{"compound": "MgZnO₂ (Pmc21) with Mo replacing 6.25% of the Zn atoms, i.e. 1.3×10²¹ Mo atoms per cm³", "system": "ordered alloy, periodic array of neutral dopants, at the undoped r2SCAN lattice, site symmetry 1", "method": "DFT-r2SCAN", "remark": "not checked against measurements; another form is close in energy, and other methods may prefer it", "mean lattice strain Δa/a on cell relaxation [%]": 0.296, "relative change in the a lattice constant if the cell were allowed to relax [%]": 0.206, "relaxed-cell strain along b [%]": 0.729, "c-axis lattice strain upon cell relaxation [%]": -0.048, "dopant lattice expansion coefficient β = (Δa/a)/N [Å³]": 2.23, "computed lattice-strain component of ΔEg upon doping [eV]": -0.028}